thulium-doped o-HfO2 (Pbcn), dopant content 6.25% of cation sites, compensating oxygen-vacancy content 1.56% of oxygen sites, zero pressure, one Hf30Tm2O63 SQS by PBEsol (remark: not checked against measurements) => energy referenced to the polar Pca21 structure 86.8 meV per formula unit
product complex of the gas-phase ligand exchange Ru(acac)2(CO)2 + SiH(CH3)3 → RuH(acac)(CO)2 + Si(CH3)3(OC(CH3)(CHC(CH3)(O))), singlet; acac: acetylacetonate by PW6B95-D3(BJ)//ωB97X-D3(BJ) (remark: not checked against measurements) => H_rel (298 K, separated reactants as zero) -37.8 kJ/mol
OH-terminated amorphous InGaZnO4 (6.9 OH nm⁻²), reaction O-H* + ZrCl4 → O-ZrCl3* + HCl (first ligand exchange), slab area 1.16 nm² per cell by r2SCAN+rVV10 (remark: this method missed its lab check on barriers; a higher saddle may lie on the way; one patch of a glass that a learned potential made; other bonds change too) => transition-state energy above the adsorbed reactants 1.36 eV, energy of the activated complex with the isolated reactants taken as zero -1.60 eV, reverse barrier height measured from the adsorbed product state 0.07 eV, effective barrier with desorption included (largest climb from any state to a later one along the reaction path) 1.63 eV
SiO2 on pseudomorphic Si0.5Ge0.5(001) with the in-plane lattice constant of Si, Si dangling bond (backed by two Si and one Ge, a centre of the Pb family) with added F near the interface, Si0.5Ge0.5 side of interface 1, d = 0.9 Å by TASK (remark: one site in one model; one charge is only metastable; a lower structure may be missing; the passivant doesn't stay bonded at the defect; the defect moves or rebonds away from this site; its rebonding leaves an atom further out short of a bond; its depth differs with its charge; the same calculation in HSE06 missed its lab check) => Fermi level position above the Si0.5Ge0.5 VBM where the stable charge state changes between 0 and -2 1.59 eV, Fermi level position above the Si0.5Ge0.5 VBM where the stable charge state changes between -1 and -2 0.93 eV
Sn–N bond-breaking reaction of SnF3-NHSn(OH)3 (a cluster representing an oxidized tin nitride surface) with F⁻ in water, extra explicit waters: 3, etchant: 1 M, path: new group binds to the metal first by ωB97M-V/C-PCM//B3LYP-D4 (remark: this method missed its lab check; includes the metal's uptake of water; the metal may hold too few waters; forms with a further bridge, which can be much lower, were left out) => complexation free energy at 25 °C (reactant complex minus separated reactants) -191.7 kJ/mol, ΔG_TS1 relative to the sum of the isolated reactants (Sn–F bond making, T = 25 °C) -153.2 kJ/mol, Gibbs free energy of the intermediate (bond intact, new non-water ligand on the metal) relative to the separated reactants at 25 °C -236.9 kJ/mol, relative Gibbs free energy of transition state 2 vs. separated reactants, Sn–O bond forming and Sn–N bond breaking, at 25 °C -131.3 kJ/mol, Gibbs free energy change from the separated reactants to the product complex at 25 °C -231.4 kJ/mol
unmodified HfO2(001) in the monoclinic phase, ordered monolayer of the alcohol C10H5F17O (R-OH → RO* + H*, R = 1H,1H,2H,2H-perfluorodecyl, H* on a surface anion), areal density 1.9 nm⁻², 1-molecule supercell by rev-vdW-DF2 (remark: this kind of calculation missed its lab check; the reference surface relaxed to a lower form) => monolayer thickness (top atom of the uncoated surface to top atom of the molecules, excluding H) 8.1 angstrom
a single Mn adatom on Rh(111) under 1.5% of biaxial tension by PBEsol (remark: not checked against measurements) => lowest-barrier direction's hop activation energy 0.152 eV
diamond cubic Si in No. 227, Ni–In complex (Ni_{i}–In_{Si}), charge 0, spin 1/2, about Cs symmetry, nucleus: Si with 3 Si at 2.33 to 2.35 Å, 1 Ni at 2.35 Å and 1 In at 2.68 Å, 2.35 Å from the atom with the most spin, mean of 2 alike by r2SCAN on HSE06 geometries (remark: the isotropic part lacks core polarization) => isotropic HFCC of ²⁹Si -15.2 MHz, b(²⁹Si) (A∥ = a + 2b) -13.1 MHz
α-cristobalite SiO2(101) with 4.9 single silanols per nm², band of the symmetric Al-C stretch of CH3 bonded to Al (one mode per cell) at the reacting site after the step O-SiMe3* + AlMe3 → O-AlMe2* + SiMe4 (earlier: SiMe3(NMe2) binds at O-H and loses NMe2 as HNMe2), 1.6 nm² cell by rev-vdW-DF2 (remark: the product may have lower forms) => ⟨d⟩ of the stretching bonds 1.972 angstrom
cleavage of the Sb–O linkage in the Sb(OH)2-OSb(OH)2 cluster (native-oxide model for Sb-containing III-V compounds) by H3PO4 in aqueous solution, explicit solvation by 3 further H2O, 1 mol dm⁻³ etchant, by an associative mechanism by ωB97M-V/SMD//B3LYP-D4 (remark: this method missed its lab check) => complexation free energy at 25 °C (reactant complex minus separated reactants) 5.4 kJ/mol
aqueous cleavage of the Si-Ge bond of Si(OH)-Ge at a corner of a ten-atom cage cut from silicon and capped with H, as on a (111) face, with Si elsewhere (a cluster model of SiGe) by HF2⁻, explicit solvation by 3 further H2O, 1 mol dm⁻³ etchant, by an associative mechanism by ωB97M-V/SMD//B3LYP-D4 (remark: this method missed its lab check; rough, as its top isn't a saddle; ωB97M-V's barriers for Ge and SiGe are far above those from measured etch rates) => ΔG‡(25 °C, largest rise from reactants or any earlier minimum) 50.4 kJ/mol, log₁₀(k_TST/s⁻¹) per bond (25 °C, [etchant] = 1 M) 4.0, log_10 of the per-bond second-order Eyring rate constant (M⁻¹ s⁻¹) at 25 °C in the dilute limit 4.0
beta-Ga2O3, Zr–Li complex (Zr_{Ga}–Li_{Ga}), lowest formation energy configuration for each q by r2SCAN (remark: the supercell may bias an open shell's anisotropy; not checked against measurements) => formation energy sensitivity to equibiaxial tensile strain in the (001) plane for the defect with charge 0, ∂E_form/∂ε -194 meV/%, dE_f/dε (uniaxial stress ∥ [100], tensile ε > 0, q = 0) -61 meV/%
unsupported (100) nanosheet comprising 6 cationic layers of orthorhombic Pca21-ZrO2, spontaneous polarization along c, 1×2 cell, bare surfaces, 1 Zr replaced by Hf per 51 Å² cell, dopants in the outermost cation plane by LDA on r2SCAN+rVV10 geometries (remark: the same calculation in r2SCAN+rVV10 missed its lab check; the doped film is only metastable; the doped film is only metastable with the dopants in the middle) => segregation energy from the film's middle (negative if favorable) 0.082 eV per Hf
regular Si–Si bond with 2 extra H near the interface of SiO2 on Si0.75Ge0.25(001) strained to the silicon lattice, Si0.75Ge0.25 side of interface 1, d = 1.5 Å by r2SCAN (remark: one site in one model; not checked against measurements) => binding energy against dissociation into 2 free H atoms (positive = bound), with charge +2 conserved 4.22 eV
(10-10)-oriented GaN with one Ga–NH2 bond per surface Ga and one N–H bond per surface N, etch step *Ga + *NH + HF(g) + H2O(g) → *Ga-F + *NH-H + H2O(g) (HF splitting its H-F bond over Ga and NH, with H2O as the proton's relay), supercell cross-section 0.99 nm² by HSE06-D3(BJ)//r2SCAN+rVV10 => calculated initial thin-slab band gap including surface states 3.57 eV, slab HOMO energy vs. vacuum before the reaction step -5.74 eV, slab LUMO energy vs. vacuum before the reaction step -2.17 eV, calculated thin-slab bandgap (transition state, surface states included) 3.44 eV, calculated E_LUMO − E_HOMO of the reacted thin slab (surface states counted, any gas product removed) 3.53 eV, slab HOMO energy vs. vacuum after reaction, with any gas-phase product removed -6.06 eV
IrH(CO)4 adsorbed on Ir(111) with an O precoverage of 7.4 nm⁻², cell cross-section 1.61 nm^2 by RPBE//rev-vdW-DF2 (remark: the same calculation in rev-vdW-DF2 missed its lab check on clean surfaces; an adsorbed state may be short-lived) => surface binding energy of the adsorbate, E_b (negative if bound) -0.04 eV